Calculated properties

Q: What does optB86b-vdW give for a bilayer of BiTeCl (Te-Bi-Cl from the bottom) in AbC CbA stacking (sites lettered from the bottom, anions in capitals) (remark: not checked against measurements; sensitive to the choice of valence shells)?
A: The total energy minus that of the AbC AcB-stacked structure is 88.87 meV per unit cell and the interlayer separation measured between the facing planes of atoms is 3.793 Å.